DFT results

m-HfO2, substitutional N impurity at the O site paired with a substitutional Nb impurity at the Hf site, charge -1, spin 1/2, on the O site with 4 Hf at a mean 2.20 Å, about C1 symmetry, nucleus: Nb with 6 O at 2.05 to 2.26 Å and 1 N at 2.12 Å, part of the defect and with the most spin / PBEsol on HSE06 geometries / integrated spin magnetization in the atom's Voronoi volume: 0.652 electrons